Task: estimate the DFT-PBEsol result for the band of the antisymmetric Ge-H stretch of GeH3 bonded to Ge (2 modes per cell) at the reacting site after the step GeH4(g) → GeH3* + H* (at neighbouring atoms of two dimers in one row (bare Ge and bare Ge)) on clean, 2×1-reconstructed (001) face of silicon (2.4 nm² cell) (remark: not checked against measurements; the product may have lower forms).
Answer: infrared intensity (per cell, field normal to the surface) 4.0 km/mol

Q: What does rev-vdW-DF2 give for the band of the O-H stretch of weakly hydrogen-bonded OH bonded to Si (the lower in wavenumber of 2 such; one mode per cell) at the reacting site before the step O-HfCl3* + N2H4 → O-HfCl2(NHNH2)* + HCl (earlier: HfCl4 binds at O-H and loses Cl as HCl) on α-cristobalite SiO₂(101) with a single-silanol density of 4.9 nm⁻² (1.6 nm² cell) (remark: not checked against measurements)?
A: The infrared intensity (per cell, field normal to the surface) is 120 km/mol.